DFT results

formula & symmetry & system & theory & DOS within ~0.4 eV of E$_{F}$ [states/eV per atom] & polycrystalline shear modulus in the Voigt-Reuss-Hill approximation [GPa] & Young's modulus E in the Hill approximation [GPa] & elastic stiffness coefficient c$_{11}$ [GPa] & elastic stiffness coefficient c$_{12}$ [GPa] & elastic stiffness coefficient c$_{13}$ [GPa] \\
\hline
AgCuRu$_{2}$Mg$_{4}$ & P4/mmm & superlattice with 1/1 periodicity & HSE06 hybrid DFT & 0.325 & 58.55 & 147.4 & 172.4 & 60.53 & 73.93 \\